Calculated properties

compound, space group, case, functional, volume per atom [A^3/atom]
monoclinic Ag4Pd2Ti, #12, -1% axial strain in the [010] direction, r²SCAN, 16.3
IrNi4, I4/mmm, -, LDA, 10.9